| Compound | Symmetry | Method | Result |
|---|---|---|---|
| Ti$_2$Mn$_2$Fe$_2$GaAl | No. 115 | r²SCAN | minimum iron–aluminum bond distance d$_{min}$ 2.61 Å; minimum manganese–gallium bond distance d$_{min}$ 2.61 Å; minimum titanium–iron bond distance d$_{min}$ 2.61 Å; minimum titanium–manganese bond distance d$_{min}$ 2.61 Å |
| U-Fe-Ga compound UFeGa | No. 189 | r²SCAN | minimum iron–gallium bond distance d$_{min}$ 2.58 Å; minimum uranium–iron bond distance d$_{min}$ 2.83 Å |
| ZnMnF$_6$ (zinc manganese fluoride) | No. 163 | r2SCAN+U | minimum manganese–fluorine bond distance d$_{min}$ 1.81 Å; minimum zinc–fluorine bond distance d$_{min}$ 2.02 Å |
| C$_6$H$_{14}$F$_4$HfN$_2$O$_2$ | No. 15 | r2SCAN+rVV10 | minimum hydrogen–carbon bond distance d$_{min}$ 1.09 Å; minimum carbon–oxygen bond distance d$_{min}$ 1.26 Å; minimum nitrogen–carbon bond distance d$_{min}$ 1.31 Å; minimum hafnium–fluorine bond distance d$_{min}$ 1.96 Å |
| C$_3$H$_3$N$_3$O$_2$ | No. 14 | r2SCAN+rVV10 | minimum hydrogen–nitrogen bond distance d$_{min}$ 1.05 Å; minimum carbon–hydrogen bond distance d$_{min}$ 1.08 Å; minimum oxygen–nitrogen bond distance d$_{min}$ 1.23 Å; minimum carbon–nitrogen bond distance d$_{min}$ 1.31 Å |
| AgBrF | No. 15 | r²SCAN | minimum silver–fluorine bond distance d$_{min}$ 2.08 Å; minimum silver–bromine bond distance d$_{min}$ 2.58 Å |
| Nb-Ni-Zn compound Nb$_2$Ni$_3$Zn | No. 69 | r²SCAN | minimum nickel–zinc bond distance d$_{min}$ 2.41 Å; NN Nb–Nb separation 2.57 Å |
| LiPbLaCl$_6$ (lithium lead lanthanum chloride) | No. 163 | r2SCAN+rVV10 | minimum lithium–chlorine bond distance d$_{min}$ 2.58 Å; minimum lanthanum–chlorine bond distance d$_{min}$ 2.79 Å; minimum lead–chlorine bond distance d$_{min}$ 2.89 Å |
| La$_6$As$_5$ (lanthanum arsenide) | No. 12 | r2SCAN+rVV10 | minimum lanthanum–arsenic bond distance d$_{min}$ 2.97 Å |
| NbMoSi (niobium molybdenum silicide) | No. 62 | r²SCAN | minimum molybdenum–silicon bond distance d$_{min}$ 2.47 Å; minimum niobium–silicon bond distance d$_{min}$ 2.63 Å |
| Mn3O2F4 | P42/mnm | r2SCAN+U | minimum manganese–oxygen bond distance d$_{min}$ 1.86 Å; minimum manganese–fluorine bond distance d$_{min}$ 1.97 Å |
| RbPb$_3$Br$_7$ (rubidium lead bromide) | No. 12 | r2SCAN+rVV10 | minimum lead–bromine bond distance d$_{min}$ 2.98 Å; minimum rubidium–bromine bond distance d$_{min}$ 3.36 Å |
| K$_4$VS$_4$ (potassium vanadium sulfide) | No. 137 | r2SCAN+rVV10 | minimum vanadium–sulfur bond distance d$_{min}$ 2.22 Å; minimum potassium–sulfur bond distance d$_{min}$ 3.19 Å |
| NdIr$_4$B$_4$ (neodymium iridium boride) | No. 86 | r²SCAN | NN B–B separation 1.86 Å; minimum iridium–boron bond distance d$_{min}$ 2.09 Å; minimum neodymium–boron bond distance d$_{min}$ 2.91 Å |
| C$_{16}$H$_{14}$IN$_3$O$_2$ | No. 1 | r2SCAN+rVV10 | minimum carbon–hydrogen bond distance d$_{min}$ 1.07 Å; NN N–N separation 1.29 Å; minimum carbon–nitrogen bond distance d$_{min}$ 1.35 Å; minimum carbon–oxygen bond distance d$_{min}$ 1.35 Å; NN C–C separation 1.38 Å; minimum carbon–iodine bond distance d$_{min}$ 2.10 Å |
| Cs$_3$Ag$_3$Ta$_2$S$_8$ (cesium silver tantalum sulfide) | No. 5 | r2SCAN+rVV10 | minimum tantalum–sulfur bond distance d$_{min}$ 2.26 Å; minimum silver–sulfur bond distance d$_{min}$ 2.52 Å; minimum cesium–sulfur bond distance d$_{min}$ 3.46 Å |
| K$_2$AcNp$_3$O$_{12}$ (potassium actinium neptunium oxide) | No. 166 | r²SCAN | minimum neptunium–oxygen bond distance d$_{min}$ 1.85 Å; minimum potassium–oxygen bond distance d$_{min}$ 2.68 Å; minimum actinium–oxygen bond distance d$_{min}$ 2.80 Å |
| Ta-Fe-Zn compound TaFe$_2$Zn | No. 225 | r²SCAN | minimum iron–zinc bond distance d$_{min}$ 2.59 Å; minimum tantalum–iron bond distance d$_{min}$ 2.59 Å |
| MgGe$_4$V$_2$O$_{12}$ | No. 1 | r2SCAN+U | minimum germanium–oxygen bond distance d$_{min}$ 1.72 Å; minimum vanadium–oxygen bond distance d$_{min}$ 1.89 Å; minimum magnesium–oxygen bond distance d$_{min}$ 2.10 Å |
| Hf-Mn-Pt compound Hf$_6$MnPt$_2$ | No. 38 | r²SCAN | minimum hafnium–manganese bond distance d$_{min}$ 2.53 Å; minimum hafnium–platinum bond distance d$_{min}$ 2.75 Å |
| SrRhSi (strontium rhodium silicide) | No. 198 | r²SCAN | minimum rhodium–silicon bond distance d$_{min}$ 2.32 Å; minimum strontium–rhodium bond distance d$_{min}$ 3.01 Å |
| C$_{28}$H$_{24}$N$_6$NiO$_4$S$_4$ | No. 2 | r2SCAN+rVV10 | minimum hydrogen–oxygen bond distance d$_{min}$ 0.98 Å; minimum hydrogen–carbon bond distance d$_{min}$ 1.08 Å; minimum nitrogen–carbon bond distance d$_{min}$ 1.16 Å; minimum carbon–oxygen bond distance d$_{min}$ 1.34 Å; NN C–C separation 1.37 Å; minimum carbon–sulfur bond distance d$_{min}$ 1.73 Å |
| C$_8$H$_8$CdN$_4$S$_2$ | No. 15 | r2SCAN+rVV10 | minimum nitrogen–hydrogen bond distance d$_{min}$ 1.02 Å; minimum carbon–hydrogen bond distance d$_{min}$ 1.08 Å; minimum carbon–nitrogen bond distance d$_{min}$ 1.17 Å; NN C–C separation 1.39 Å; minimum carbon–sulfur bond distance d$_{min}$ 1.63 Å; minimum cadmium–nitrogen bond distance d$_{min}$ 2.29 Å |
| BiSc$_6$S$_3$ (bismuth scandium sulfide) | No. 11 | r²SCAN | minimum scandium–sulfur bond distance d$_{min}$ 2.45 Å; minimum bismuth–scandium bond distance d$_{min}$ 3.11 Å |